Q: What does PBEsol+DMFT give for Nb2RuAl3 (#194)?
A: The largest screened d-shell local moment in the paramagnetic phase is 0.144 Bohr magnetons, the highest instantaneous on-site magnetic moment of the d electrons is 1.752 Bohr magnetons and the quasi-particle mass in units of the bare band mass is 1.134.

Q: What does PBEsol+DMFT give for nickel substituting for platinum in L12 Fe3Pt (1 in 8)?
A: The largest screened d-shell local moment in the paramagnetic phase is 2.289 Bohr magnetons and the highest instantaneous on-site magnetic moment of the d electrons is 2.649 Bohr magnetons.

Task: estimate the PBEsol+DMFT result for molybdenum substituting for phosphorus in chalcopyrite-type CuPN2 (6.25% Mo).
Answer: largest screened d-shell local moment in the paramagnetic phase 0.886 Bohr magnetons and highest instantaneous on-site magnetic moment of the d electrons 1.795 Bohr magnetons

Task: estimate the PBEsol+DMFT result for the (11-20) surface of RuPt (P-6m2) (4.1 Å film).
Answer: largest screened d-shell local moment in the paramagnetic phase 0.520 Bohr magnetons, highest instantaneous on-site magnetic moment of the d electrons 1.696 Bohr magnetons and quasi-particle mass in units of the bare band mass 1.394

Q: What does PBEsol+DMFT give for SrCu3O4 (#223)?
A: The largest screened d-shell local moment in the paramagnetic phase is 0.822 Bohr magnetons and the highest instantaneous on-site magnetic moment of the d electrons is 0.933 Bohr magnetons.

Q: What does PBEsol+DMFT give for MoRu4Co3 (#35)?
A: The largest screened d-shell local moment in the paramagnetic phase is 0.386 Bohr magnetons and the highest instantaneous on-site magnetic moment of the d electrons is 1.778 Bohr magnetons.

Q: What does PBEsol+DMFT give for Cr substituting for Si in Fe2Si (P-3m1) (1 in 12)?
A: The largest screened d-shell local moment in the paramagnetic phase is 2.294 Bohr magnetons and the highest instantaneous on-site magnetic moment of the d electrons is 2.571 Bohr magnetons.

Q: What does PBEsol+DMFT give for CoCu2Pd6 (#71)?
A: The largest screened d-shell local moment in the paramagnetic phase is 1.887 Bohr magnetons and the highest instantaneous on-site magnetic moment of the d electrons is 1.984 Bohr magnetons.

Q: What does PBEsol+DMFT give for Li substituting for Al in A15 Nb3Al (Pm-3n) (25% Li)?
A: The largest screened d-shell local moment in the paramagnetic phase is 0.195 Bohr magnetons and the highest instantaneous on-site magnetic moment of the d electrons is 1.753 Bohr magnetons.

Q: What does PBEsol+DMFT give for MoMnGaN (#164)?
A: The largest screened d-shell local moment in the paramagnetic phase is 1.762 Bohr magnetons and the highest instantaneous on-site magnetic moment of the d electrons is 2.528 Bohr magnetons.

Q: What does PBEsol+DMFT give for antimony substituting for phosphorus (4-fold site) in Sr2MnPt7P3 (#22) (1 in 6)?
A: The largest screened d-shell local moment in the paramagnetic phase is 4.188 Bohr magnetons and the highest instantaneous on-site magnetic moment of the d electrons is 4.258 Bohr magnetons.

Task: estimate the PBEsol+DMFT result for a neutral missing nickel atom (4-fold site) in PtNi5Se8 (#119) (28-atom cell).
Answer: largest screened d-shell local moment in the paramagnetic phase 0.119 Bohr magnetons and highest instantaneous on-site magnetic moment of the d electrons 1.089 Bohr magnetons

Q: What does PBEsol+DMFT give for silicon substituting for iron in rhombohedral BiFeO3 (#161) (1 in 6)?
A: The largest screened d-shell local moment in the paramagnetic phase is 4.753 Bohr magnetons and the highest instantaneous on-site magnetic moment of the d electrons is 4.776 Bohr magnetons.

Q: What does PBEsol+DMFT give for CuMnTe2 (#115)?
A: The largest screened d-shell local moment in the paramagnetic phase is 4.105 Bohr magnetons and the highest instantaneous on-site magnetic moment of the d electrons is 4.188 Bohr magnetons.

Q: What does PBEsol+DMFT give for the MoNiAu2(110) surface (#99) (3.9 Å film)?
A: The largest screened d-shell local moment in the paramagnetic phase is 0.227 Bohr magnetons and the highest instantaneous on-site magnetic moment of the d electrons is 1.853 Bohr magnetons.

Q: What does PBEsol+DMFT give for F substituting for C (site 2 of 2) in Ti4C3S (P63/mmc) (16.7% F)?
A: The largest screened d-shell local moment in the paramagnetic phase is 0.469 Bohr magnetons and the highest instantaneous on-site magnetic moment of the d electrons is 1.665 Bohr magnetons.

Task: estimate the PBEsol+DMFT result for MgFeRhPt (F-43m).
Answer: largest screened d-shell local moment in the paramagnetic phase 2.938 Bohr magnetons and highest instantaneous on-site magnetic moment of the d electrons 3.061 Bohr magnetons

Task: estimate the PBEsol+DMFT result for IrPt3Ni3 (#148).
Answer: largest screened d-shell local moment in the paramagnetic phase 0.268 Bohr magnetons, highest instantaneous on-site magnetic moment of the d electrons 1.059 Bohr magnetons and quasi-particle mass in units of the bare band mass 1.482

Task: estimate the PBEsol+DMFT result for the MnFe2Ni3(010) surface (#38) (3.4 Å film).
Answer: largest screened d-shell local moment in the paramagnetic phase 3.951 Bohr magnetons and highest instantaneous on-site magnetic moment of the d electrons 4.028 Bohr magnetons

Q: What does PBEsol+DMFT give for a (010) film of Ag2PdF4 (about 9 Å thick (on the ordered crystal's own axes), with H for the outermost F)?
A: The largest screened d-shell local moment in the paramagnetic phase is 0.018 Bohr magnetons and the highest instantaneous on-site magnetic moment of the d electrons is 0.887 Bohr magnetons.

Q: What does PBEsol+DMFT give for a neutral missing scandium atom in ScTi3 (#194) (24-atom cell)?
A: The largest screened d-shell local moment in the paramagnetic phase is 0.244 Bohr magnetons and the highest instantaneous on-site magnetic moment of the d electrons is 1.712 Bohr magnetons.

Task: estimate the PBEsol+DMFT result for a neutral missing nitrogen atom in Mn3AuN (#221) (35-atom cell) (remark: not the ground state).
Answer: largest screened d-shell local moment in the paramagnetic phase 3.778 Bohr magnetons and highest instantaneous on-site magnetic moment of the d electrons 3.894 Bohr magnetons

Task: estimate the PBEsol+DMFT result for Na4MoN2S2 (#2).
Answer: largest screened d-shell local moment in the paramagnetic phase 0.090 Bohr magnetons and highest instantaneous on-site magnetic moment of the d electrons 1.691 Bohr magnetons

Task: estimate the PBEsol+DMFT result for V2W3CN4 (#156).
Answer: largest screened d-shell local moment in the paramagnetic phase 0.159 Bohr magnetons and highest instantaneous on-site magnetic moment of the d electrons 1.722 Bohr magnetons

Q: What does PBEsol+DMFT give for Cu2C3S3 (#2)?
A: The largest screened d-shell local moment in the paramagnetic phase is 0.031 Bohr magnetons and the highest instantaneous on-site magnetic moment of the d electrons is 0.466 Bohr magnetons.

Q: What does PBEsol+DMFT give for neutral manganese on the tellurium site in MnTe2 (#63) (24-atom cell)?
A: The largest screened d-shell local moment in the paramagnetic phase is 3.919 Bohr magnetons and the highest instantaneous on-site magnetic moment of the d electrons is 4.005 Bohr magnetons.

Q: What does PBEsol+DMFT give for antimony substituting for germanium in Sc2V2GeSi (#99) (1 in 4)?
A: The largest screened d-shell local moment in the paramagnetic phase is 0.299 Bohr magnetons and the highest instantaneous on-site magnetic moment of the d electrons is 1.908 Bohr magnetons.

Q: What does PBEsol+DMFT give for FeCo3B4 (#6)?
A: The largest screened d-shell local moment in the paramagnetic phase is 0.633 Bohr magnetons and the highest instantaneous on-site magnetic moment of the d electrons is 1.800 Bohr magnetons.

Q: What does PBEsol+DMFT give for P substituting for Se (site 3 of 4) in Hf3VS4Se4 (Pm) (25% P)?
A: The largest screened d-shell local moment in the paramagnetic phase is 0.379 Bohr magnetons and the highest instantaneous on-site magnetic moment of the d electrons is 1.805 Bohr magnetons.

Task: estimate the PBEsol+DMFT result for a neutral Fe vacancy (site 1 of 4) in Fe11Co5 (P4/mmm) (32-atom cell).
Answer: largest screened d-shell local moment in the paramagnetic phase 2.363 Bohr magnetons and highest instantaneous on-site magnetic moment of the d electrons 2.663 Bohr magnetons

Q: What does PBEsol+DMFT give for a neutral missing copper atom in Co2CuAl2 (#139) (25-atom cell)?
A: The largest screened d-shell local moment in the paramagnetic phase is 0.587 Bohr magnetons and the highest instantaneous on-site magnetic moment of the d electrons is 1.479 Bohr magnetons.

Task: estimate the PBEsol+DMFT result for the MoMn2B4(100) surface (#71) (4.5 Å film).
Answer: largest screened d-shell local moment in the paramagnetic phase 2.663 Bohr magnetons and highest instantaneous on-site magnetic moment of the d electrons 3.042 Bohr magnetons